DFT results

HISS run on a Si vacancy near the interface of HfO2/SiO2 on Si0.5Ge0.5(001) strained to Si, 7.4 Å into the Si0.5Ge0.5 from interface 1, the upper (001) face of Si0.5Ge0.5 against SiO2, at a site bonded to 4 Si (remark: one site in one model; a metastable level in HSE06; a nearby site is lower; a lower state of another sort isn't counted; not converged with the cell's size; the same calculation in HSE06 missed its lab check) finished: Fermi level position above the Si0.5Ge0.5 VBM where the stable charge state changes between 0 and -1 = 0.32 eV
rev-vdW-DF2 run on I_ad on the Si-terminated NiSi2(111) slab already carrying 15.6 Ni adatoms per nm², 1.15 nm² surface supercell finished: net Bader charge of the adsorbate = -0.23 e, work function change upon adsorption, ΔΦ = -0.06 eV, ω_max of the adsorbate (harmonic) = 102 cm⁻¹
r²SCAN run on unterminated amorphous Al2O3, one impact of a neutral 5 eV H atom, 0 K slab, normal-incidence trajectory whose line lies 0.79 Å from O 0.6 Å under the top and 0.88 Å from Al 1.2 Å under the top, taken at the projectile's force maximum (remark: not checked against measurements; one trajectory, not a mean; a learned potential made the glass) finished: potential energy U, with U = 0 for the slab at rest and the projectile infinitely far away = 4.17 eV
PBE0-D3(BJ)//ωB97X-D3(BJ) run on gas-phase dissociative electron attachment e⁻ + SeCl(OtBu) → SeCl + OtBu⁻ (remark: not checked against measurements) finished: 0 K thermochemical threshold energy = 0.64 eV
r2SCAN molecular dynamics run on Cl-modified Mo(100) (1.3 Cl nm⁻² added to the bare surface), recoil ejection of Cl from the surface, individual trajectory of chlorine recoiling perpendicularly outward from the very top of the slab, initial kinetic energy 4.892 eV, 2 Cl–Mo bonds to the surface, 0 K, 0.79 nm² cell (remark: the fragment may still share charge with the slab where its flight was stopped) finished: potential energy change ΔV at 10.19 fs along the trajectory = 0.69 eV, potential energy change ΔV at 22.19 fs along the trajectory = 1.77 eV, potential energy change ΔV at 36.3 fs along the trajectory = 2.66 eV, potential energy change ΔV at 50.09 fs along the trajectory = 3.21 eV, potential energy change ΔV at 69.33 fs along the trajectory = 3.63 eV
rev-vdW-DF2 run on the reaction SiCl3I* → SiCl2I* + Cl* on Mo/Si-terminated tetragonal MoSi2(110) (remark: the barrier may be too low, as DFT didn't follow the whole path) finished: length of the breaking Si-Cl bond in the transition state = 3.90 Å, transition-state imaginary-mode wavenumber with immobile slab atoms, sign dropped = 32 cm⁻¹, net adsorbate charge at the transition state from Bader analysis = -1.01 e, zero-point energy contribution to the forward activation barrier = 0.00 eV
r2SCAN molecular dynamics run on F-modified Cl-Si(111) (originally one Cl on each top Si, 0.9 F/nm² in place of Cl), recoil ejection of SiF from the surface, individual trajectory after a 7.732 eV surface-normal kick toward the vacuum on SiF as a whole, linked to the slab by 3 Si–Si bonds, its Si located 2.07 Å below the uppermost atom, 1.15 nm² cell at 0 K finished: height gain of the SiF after 9.38 fs = 0.52 Å, height gain of the SiF after 19.89 fs = 1.03 Å, height gain of the SiF after 33.26 fs = 1.54 Å, height gain of the SiF after 49.62 fs = 2.03 Å, height gain of the SiF after 67.88 fs = 2.52 Å, height gain of the SiF after 90.71 fs = 3.06 Å
rev-vdW-DF2 run on surface reaction Pt(CH3)2(CO)2* + O* ⟶ Pt(CH3)2(CO)* + CO2* on the Pt(111) slab finished: length of the breaking Pt-C bond in the transition state = 2.88 Å, C-O bond length in the transition state (forming bond) = 2.01 Å, transition-state imaginary-mode wavenumber with immobile slab atoms, sign dropped = 257 cm⁻¹, net adsorbate charge at the transition state from Bader analysis = -0.53 e, zero-point energy contribution to the forward activation barrier = -0.04 eV
rev-vdW-DF2 run on bare rutile TiO2(110), ordered monolayer of the phosphonic acid C2H7O3P (R-PO(OH)2 → RPO3H* + H*, R = ethyl, H* on a surface anion), 2.61 molecules per nm², 1 per cell (remark: this kind of calculation missed its lab check; sensitive to the slab's thickness; such changes were mostly too negative) finished: vacuum level shift ΔE_vac on coating, excluding band bending = -1.46 eV
r2SCAN+rVV10 run on p(2×2)-O on Ru(0001) at a quarter monolayer in hcp hollows, band of the Hf-Cl stretch of Cl bonded to Hf (one mode per cell) at the reacting site after the step HfCl4 → HfCl3* + Cl*, 1.0 nm² supercell (remark: not checked against measurements; the product may have lower forms) finished: out-of-plane IR intensity per cell = 39 km/mol
PBE0-D3(BJ)//ωB97X-D3(BJ) run on gas-phase ion-pair formation e⁻ + P(NHMe)3 → P(NHMe)2⁺ + NHMe⁻ + e⁻ (remark: not checked against measurements) finished: 0 K thermochemical threshold energy = 8.46 eV
RPBE//r2SCAN+rVV10 run on InN(0001)-(2×2):H with N adatoms, reaction AlCl3(g) + H* → AlCl2* + HCl(g) (exchange with a surface group; the molecule's Cl atom bonds to the surface group's H atom, and the rest of the molecule stays on the surface) at a surface N adatom, surface cell area 1.30 nm² (remark: not checked against measurements; a lower path may exist; the saddle may be that of another motion) finished: forward reaction barrier from the adsorbed state = 2.73 eV, transition state energy with respect to the isolated reactants = 0.72 eV, barrier for the back reaction of the adsorbed products = 0.15 eV, overall activation energy, largest rise from any state to a later one, with desorption included = 2.73 eV
r²SCAN run on cubic O3Y2 [No. 206], complex of a Si-for-Y substitution and a H interstitial defect, charge +2, C1 symmetry, local vibrational mode: the 2nd highest of 7, a bend or wag of H across its bond to O finished: fraction of the mode's kinetic energy localized on the defect's H atom = 0.91, fraction of the mode's kinetic energy on one O atom 0.99 Å from the defect H atom = 0.05, angular deviation from ⟨100⟩ of the motion of the hydrogen atom in the defect = 22 °
GGA-PBEsol run on C diffusion along the Σ9 (221)[1-10] symmetric tilt grain boundary in fcc Ir (remark: the same calculation in r2SCAN missed its lab check) finished: energy of substitutional C relative to the lowest-energy C configuration there = 1.78 eV, energy of the C interstitial relative to the lowest-energy C configuration there = 0.00 eV
r²SCAN run on AlCu3 [No. 59], isolated [010] nanowire with a diameter of 0.77 nm, made, stoichiometry Al5Cu15, 20 atoms per cell along the wire, b longer than a (remark: this method missed its lab check on elements' work functions) finished: WF = 4.45 eV
rev-vdW-DF2//r2SCAN+rVV10 run on Ge(100)-(2×1), with one F on each dimer atom, etch step (*Ge)2GeF2 + F(g) → (*Ge)GeF3 + *Ge• (F• breaking the Ge-Ge back bond; once the site has reacted with 1 F2), 1.28 nm² cell (remark: r2SCAN+rVV10 missed its lab check on barriers; a barrierless path may exist; any barrier to the etchant's arrival is left out; its electronic state is in doubt; no saddle was found; semilocal DFT tends to lower or remove radicals' barriers) finished: activation energy from the initial state = 0.19 eV, overall activation energy, taken as the largest climb from any state to a later one = 0.19 eV
HSE06 on r2SCAN geometries run on amorphous In-Ga-Zn oxide (In:Ga:Zn = 1:1:4), In atom (bonded to 5 O; to 6 O without the defect; 3.41 Å from the defect) at interstitial H (charge -1; as a hydroxyl; nearest metals Zn at 2.4 Å, Ga at 2.6 Å, Zn at 2.6 Å, Ga at 2.7 Å and Zn at 2.8 Å) (remark: such values missed their lab check, which had only other elements; a learned potential made the glass; the structure isn't a minimum in HSE06; it may ionize in a larger cell; metals trap two of the electrons, and in HSE06 such forms are almost never as stable as charge +1; includes a lasting rearrangement of the glass; the sign means little, as η is near 1) finished: ¹¹⁵In NMR quadrupolar coupling parameter C_Q = 271 MHz
r²SCAN run on amorphous In-Ga-O with In:Ga = 1:5, In atom (bonded to 5 O; 3.20 Å from the defect) at interstitial H (charge -1; as H on metal; nearest metals In at 1.8 Å, In at 2.0 Å, Ga at 2.8 Å, Ga at 2.8 Å and In at 3.2 Å) (remark: not checked against measurements; a learned potential made the glass; usually not the lowest form at this charge; includes a lasting rearrangement of the glass; without the cell's charged background, about 0.2 eV higher per unit of positive charge; with the core hole its sign may differ) finished: initial-state ΔBE(In 1s) vs. the In mean in the defect-free film = 0.18 eV, In 1s binding energy shift in the initial-state approximation, relative to the same atom without the defect = 0.09 eV
HISS run on interstitial H near the interface of amorphous La2O3 on amorphous SiO2, 1.6 Å into the amorphous La2O3 from interface 2, bonded to 1 La + 1 O at charge +1, bonded to 4 La at charge -1 (remark: one site in one model; a metastable level in HSE06; the H stays a proton, with its electrons on the stack's own atoms; the same calculation in HSE06 missed its lab check) finished: ε(+1/0) − E_VBM, a-La2O3 = 4.70 eV
r²SCAN run on substitutional C on the Ga site near the interface of Si3N4 on the polar faces of GaN, 5.7 Å into the GaN from its (0001) gallium-face interface with Si3N4 (interface 1) (remark: one site in one model; shallow levels aren't counted) finished: stable charge state q for E_F anywhere in the GaN band gap = 1 e
DD-RSH-CAM run on zinc-blende ZnS [F-43m], B on S's site finished: no-phonon line energy for hole trapping by the defect in charge state -1 = 2.30 eV, E_rel (h⁺ capture at q = -1) = 0.58 eV, average phonon energy for hole capture in charge state -1 = 30 meV, lower-bound estimate of the Huang–Rhys parameter S for hole trapping in charge state -1 = 19.6, classical energy barrier for hole capture by multiphonon emission at charge -1 = 1.27 eV, emission peak energy for radiative hole capture in charge state -1 = 1.72 eV
rev-vdW-DF2 run on atomic Cl adsorbed on Al-terminated D023-ZrAl3(110) (remark: this method missed its lab check on binding energies) finished: Gibbs free energy change on adsorption (harmonic) at 200 °C and 10 Pa = -3.12 eV, Gibbs free energy change on adsorption (harmonic) at 300 °C and 10 Pa = -2.91 eV, Gibbs free energy change on adsorption (harmonic) at 400 °C and 10 Pa = -2.71 eV
PBE0-D3(BJ)//ωB97X-D3(BJ) run on CuI + CH4 → CuH(CH3)I (gas phase, oxidative addition) (remark: the same calculation in ωB97M-V missed its lab check on activation energies) finished: 298 K activation enthalpy for the triplet channel measured from the separated-reactant asymptote = 328.2 kJ mol⁻¹
GGA-PBEsol run on interfacial P at coincident Rh(111)/TiN(001), solute coverage 1 atom per 1.00 nm², 16:11 coincidence cell, 4.3° rotation, TiN strained 2.4% and -0.8% (remark: the same calculation in r2SCAN missed its lab check; an idealized interface, with no sites tried inside the TiN) finished: change in Griffith work of interfacial separation per solute atom (Rice-Wang, negative if embrittling), solute on the rhodium fracture surface = -0.57 eV